DFT results

When rhombohedral Fe12As5 [R32] is calculated with r²SCAN, the interband ε_2 at 3 eV is 14 and the interband ε_2 at 5 eV is 9.1.
When orthorhombic Cu3CrTe2S2 [Cmm2] is calculated with r²SCAN, the shear modulus is 19.2 GPa, the elastic modulus (E) is 49.3 GPa, the Poisson coefficient is 0.28, the density is 5.19 g/cm^3, the bulk modulus is 37.6 GPa and the universal elastic anisotropy index is 0.18.